Calculated properties

Q: What does WC give for a neutral titanium-site vacancy in Sr3Ti2AlO9 (P-3m1, #164) (45-atom cell, from the pure elements) (remark: doubtful: it includes the strain energy of another functional's geometry)?
A: The formation energy E_f is 16.11 eV.

Q: What does r²SCAN give for Ru3PtAl4 (R-3m, #166)?
A: The DOS within ~0.4 eV of E_F is 0.369 states/eV per atom.

Task: estimate the GGA-PBEsol result for a neutral germanium antisite on the nitrogen site (site 2 of 2) in Zr8Ge2C3N3 (P-3m1, #164) (48-atom cell).
Answer: DOS within ~0.4 eV of E_F 0.294 states/eV per atom

Task: estimate the HSE result for a neutral silicon antisite on the germanium site (4-fold site) in ordered SnGe1.5Si0.5N4 (Imm2, #44) (28-atom cell, from the pure elements) (remark: doubtful: it includes the strain energy of another functional's geometry).
Answer: formation energy E_f -1.66 eV

Q: What does r²SCAN give for Nb2CrRuN2 (110) (P4mm, #99) (6.4 Å film)?
A: The workfunction is 3.70 eV.

Task: estimate the GGA-PBEsol result for a (110)-oriented slab of CrRuIrGa (about 10 Å thick, with V for the outermost Cr).
Answer: workfunction 4.91 eV

Q: What does r²SCAN give for Ge substituting for P (next to 6 Nb) in Ta3Nb5As3P5 (P1) (1 in 10)?
A: The cell parameter a is 3.398 Å, the b-axis length is 6.251 Å, the lattice parameter c is 13.28 Å, the average bond length at the dopant site (6 nearest neighbors) is 2.600 Å and the per-atom volume change ΔV/V_0 is 0.663 %.

Task: estimate the r²SCAN result for a neutral Pt-on-Fe antisite in FeCo3Pt4 (I4/mmm) (32-atom cell).
Answer: DOS within ~0.4 eV of E_F 0.716 states/eV per atom, spin polarization around the Fermi energy -55.04 %, total spin magnetic moment of the cell 41.09 μ_B and largest atomic spin magnetic moment 3.383 μ_B

Task: estimate the HSEsol result for Co6Ni3Cu (010) (Amm2, #38) (12.3 Å film).
Answer: theoretical electronic band gap 0.00 eV

Q: What does r2SCAN+D3(BJ)-ATM give for BaCaSi (010) (Pnma, #62) (10.0 Å film)?
A: The VBM depth below vacuum is 2.67 eV.

Q: What does r²SCAN give for a (110)-oriented slab of MgPtIn (about 11 Å thick, with Ga for the outermost In)?
A: The DOS within ~0.2 eV of E_F is 0.462 states/eV per atom.

Q: What does GGA-PBEsol give for a neutral gallium-site vacancy in MgGa3 (Pm-3m, #221) (32-atom cell) (remark: doubtful)?
A: The DOS within ~0.4 eV of E_F is 0.404 states/eV per atom.

Task: estimate the r²SCAN result for neutral hydrogen at an interstitial site in Y3Au2Ag3 (P31m, #157) (24-atom cell).
Answer: maximum atomic displacement in the host lattice 0.269 Å

Q: What does HSE give for NaYCo4O8 (F-43m, #216)?
A: The theoretical largest eigenvalue gap in the neighborhood of the Fermi level is 4.122 eV and the theoretical energy gap between occupied and unoccupied states is 4.122 eV.

Task: estimate the GGA-PBEsol result for a (001)-oriented slab of Tl2ZrBr6 (about 12 Å thick (on the ordered crystal's own axes), with Cl for the outermost Br).
Answer: average nearest-neighbor distance 2.712 Å, thickness between the outermost atoms 9.725 Å and distance from a substituent to the closest unsubstituted atom of the slab 2.384 Å

Q: What does HISS give for the (010) surface of SrTeO4 (P2/c) (12.1 Å film)?
A: The theoretical electronic band gap is 4.82 eV.